DFT results

Calculations on LiBiMo2O8 (space group I-4, No. 82) with r2SCAN + spin-orbit coupling yield a r2SCAN+SOC band gap of 2.47 eV.

Calculations on SrC2O4·H2O (space group P-1, No. 2) with r2SCAN + spin-orbit coupling yield a r2SCAN+SOC band gap of 4.01 eV.